decomposition of chemisorbed or physisorbed Ti(NH$_2$)I$_4$ to surface-bound Ti(NH$_2$)I$_3$ and I on N/Ti-terminated TiN(100) by rev-vdW-DF2 => Ti-I bond length in the transition state (breaking bond) 4.09 Å, magnitude of the imaginary frequency at the transition state in the rigid-slab approximation 13 cm⁻¹, q$_{ads}$(TS), net Bader charge -0.98 e, ZPE difference between transition state and initial state -0.01 eV
TiI₄* + SiI₃* -> TiI₃* + SiI₄* on Si-terminated C54-TiSi₂ (111) by rev-vdW-DF2 (remark: close to its periodic image, so may depend on the cell's size) => Ti-I bond length in the transition state (breaking bond) 3.73 Å, I-Si separation at the saddle point for the nascent bond 3.07 Å, magnitude of the imaginary frequency at the transition state in the rigid-slab approximation 26 cm⁻¹, q$_{ads}$(TS), net Bader charge -0.58 e, ZPE difference between transition state and initial state 0.00 eV